Calculated properties

Within r2SCAN ΔSCF on r2SCAN+rVV10 geometries, a Cl atom (bonded to Si; Cl-Si 2.21 Å; one of 2 alike) of intact adsorbed Si2Cl6 on amorphous Al₂O₃ with a surface OH density of 7.2 nm⁻² (coverage 0.90 per nm²) (remark: its lab check passed, but had no case like this; one small patch, and a learned potential made the glass; the surface is metastable, as it has a lower form; a bond of the surface opens) is found to have a Cl 2p3/2 core ionization energy (relative to the vacuum level of the surface with no adsorbate, calibrated using one experimental peak) of 203.82 eV.

A Cl atom (in Cl3HHfInO2; bonded to Hf; one of 2 alike) of the adsorbed product of the step In-O-H* + HfCl4 → In-O-HfCl3* + HCl (earlier: InMe3 binds at O-H and loses Me as CH4, then H2O replaces the grafted group's Me with OH, releasing CH4 (twice)) on α-cristobalite SiO₂(101) slab with single (Q3) silanols at a coverage of 4.9 nm⁻² (coverage 0.61 per nm²) was studied in HSE06 ΔSCF on r2SCAN+rVV10 geometries (remark: its lab check passed, but had no case like this; the product may have lower forms), where its Cl 2p3/2 core ionization energy (relative to the vacuum level of the surface with no adsorbate, calibrated using one experimental peak) equals 204.34 eV.

A Cl atom (bonded to 3 W of the surface; one of 2 alike) of reacted SiH2Cl2 (split into SiH2 (on W) and 2 × Cl (on W)) on pristine W(110) (coverage 0.88 per nm²) was studied in PBEsol ΔSCF on r2SCAN+rVV10 geometries (remark: its lab check passed, but had no case like this; other products may be lower), where its E_B(Cl 2p3/2) (E_F = 0, calibrated to one experimental line) equals 199.74 eV.

Within HSE06 ΔSCF on r2SCAN+rVV10 geometries, a surface Cl atom (bonded to Al of the adsorbate; 2.5 Å above the adsorbate-free surface's top heavy atom) beside reacted AlMe2(OiPr) (split into C4H10AlClO (with Cl from the slab, with no bond to the surface) and CH3 (on Si)) on Si(100)-(2×1):Cl with Cl–Si–Si–Cl dimers (coverage 0.85 per nm²) (remark: its lab check passed, but had no case like this; other products may be lower) is found to have a Cl 2p3/2 core ionization energy (relative to the vacuum level of the surface with no adsorbate, calibrated using one experimental peak) of 204.35 eV.

Within RPBE ΔSCF on r2SCAN+rVV10 geometries, a Cl atom (in C3H7Cl2Si; bonded to Si; one of 2 alike) of reacted Si(nPr)Cl3 (split into C3H7Cl2Si (on O) and Cl (on Mo)) on Mo(110) slab with a p(2×1) array of O adatoms in threefold-coordinated hollows (½ monolayer) (coverage 0.89 per nm²) (remark: its lab check passed, but had no case like this; other products may be lower) is found to have an E_B(Cl 2p3/2) (E_F = 0, calibrated to one experimental line) of 200.10 eV.

Within PBEsol ΔSCF on r2SCAN+rVV10 geometries, a Cl atom (bonded to Si, and to Ru of the surface) of intact adsorbed Si(nPr)Cl3 on Ru(0001)-(2×2) with 0.25 ML of O in hcp sites (coverage 0.99 per nm²) (remark: its lab check passed, but had no case like this; at best metastable, as a reacted form is lower) is found to have an E_B(Cl 2p3/2) (E_F = 0, calibrated to one experimental line) of 199.90 eV.

A Cl atom (bonded to Hf; accepting an H bond from N, accepting an H bond from O; one of 4 alike) of intact adsorbed HfCl4 on β-Si3N4(0001) with 6.0 OH and 6.0 NH per nm² (coverage 0.67 per nm²) was studied in HSE06 ΔSCF on r2SCAN+rVV10 geometries (remark: its lab check passed, but had no case like this; the surface is metastable, as it has a lower form; a bond of the surface opens), where its Cl 2p3/2 core ionization energy (relative to the vacuum level of the surface with no adsorbate, calibrated using one experimental peak) equals 204.38 eV.

Within RPBE ΔSCF on r2SCAN+rVV10 geometries, a Cl atom (bonded to Mo) of intact adsorbed MoOCl4 on pristine Ir(111) (coverage 0.98 per nm²) (remark: its lab check passed, but had no case like this; partly dissociated, with a bond stretched by over 18%; at best metastable, as a reacted form is lower; a charge-transfer final state, so the main line may lie higher) is found to have an E_B(Cl 2p3/2) (E_F = 0, calibrated to one experimental line) of 197.72 eV.

Within HSE06 ΔSCF on r2SCAN+rVV10 geometries, a Cl atom (bonded to H, and to Hf of the surface; donating an H bond to O) of intact adsorbed HCl on hydroxylated monoclinic HfO₂(1̄11) surface (2.3 terminal OH/nm², 2.3 bridging OH/nm²) (coverage 0.76 per nm²) (remark: its lab check passed, but had no case like this; at best metastable, as a reacted form is lower) is found to have a Cl 2p3/2 core ionization energy (relative to the vacuum level of the surface with no adsorbate, calibrated using one experimental peak) of 205.59 eV.

A Cl atom (bonded to Mo) of intact adsorbed MoOCl4 on pristine RuAl(110) (coverage 1.00 per nm²) was studied in PBEsol ΔSCF on r2SCAN+rVV10 geometries (remark: its lab check passed, but had no case like this; at best metastable, as a reacted form is lower; a charge-transfer final state, so the main line may lie higher), where its E_B(Cl 2p3/2) (E_F = 0, calibrated to one experimental line) equals 197.87 eV.

Within r2SCAN ΔSCF on r2SCAN+rVV10 geometries, a Cl atom (in Cl3Si; bonded to Si, and to Rh of the surface; one of 2 alike) of reacted SiCl4 (split into Cl3Si (on Rh) and Cl (on Rh)) on pristine Rh(111) (coverage 1.01 per nm²) (remark: its lab check passed, but had no case like this; other products may be lower) is found to have an E_B(Cl 2p3/2) (E_F = 0, calibrated to one experimental line) of 199.09 eV.

Within r2SCAN ΔSCF on r2SCAN+rVV10 geometries, a Cl atom (bonded to Zn of the surface) of reacted SiMe3Cl (split into C3H9Si (on O) and Cl (on Zn)) on hydroxyl-terminated wurtzite ZnO(0001) with bridging OH at a surface density of 5.6 nm⁻² (coverage 0.92 per nm²) (remark: its lab check passed, but had no case like this; the slab has an unscreened polarization field; the slab's own field lowers the top's lines by roughly 0.2 eV against the substrate's; other products may be lower) is found to have a Cl 2p3/2 core ionization energy (relative to the vacuum level of the surface with no adsorbate, calibrated using one experimental peak) of 201.57 eV.

Within r2SCAN ΔSCF on r2SCAN+rVV10 geometries, a Cl atom (in BCl2; bonded to B) of reacted BCl3 (split into BCl2 (on Al and N) and Cl (on Al)) on pristine AlN(101̄0) (coverage 1.08 per nm²) (remark: its lab check passed, but had no case like this; other products may be lower) is found to have a Cl 2p3/2 core ionization energy (relative to the vacuum level of the surface with no adsorbate, calibrated using one experimental peak) of 206.27 eV.

Within r2SCAN ΔSCF on r2SCAN+rVV10 geometries, a Cl atom (bonded to Zr, and to Ni of the surface) of intact adsorbed ZrCl4 on bare NiSi(010), in the setting Pnma, whose b is the shortest axis (coverage 0.89 per nm²) (remark: its lab check passed, but had no case like this; the thin slab distorts; the surface is metastable, as it has a lower form; a bond of the surface opens) is found to have an E_B(Cl 2p3/2) (E_F = 0, calibrated to one experimental line) of 198.54 eV.

A Cl atom (bonded to Si of the surface) of reacted ClF3 (split into Cl (on Si) and 3 × F (on Si)) on bare CoSi₂(111) slab whose topmost trilayer is Si–Co–Si (coverage 0.91 per nm²) was studied in RPBE ΔSCF on r2SCAN+rVV10 geometries (remark: its lab check passed, but had no case like this; other products may be lower), where its E_B(Cl 2p3/2) (E_F = 0, calibrated to one experimental line) equals 198.64 eV.

A Cl atom (bonded to Hf; accepting an H bond from O; Cl-Hf 2.54 Å; one of 3 alike) of intact adsorbed HfCl4 on amorphous InGaZnO₄ with a surface OH density of 6.9 nm⁻² (coverage 0.86 per nm²) was studied in HSE06 ΔSCF on r2SCAN+rVV10 geometries (remark: its lab check passed, but had no case like this; one small patch, and a learned potential made the glass; the surface is metastable, as it has a lower form; a bond of the surface opens), where its Cl 2p3/2 core ionization energy (relative to the vacuum level of the surface with no adsorbate, calibrated using one experimental peak) equals 202.76 eV.